Computed values

compound  space group  system  method  linear thermal expansivity α averaged over 300–1200 K in molecular dynamics with a DFT-corrected ML force field [ppm/K]
monoclinic IrLaB  No. 14  temperature: 1200  PET-MAD corrected by r2SCAN, by classical dynamics  8.8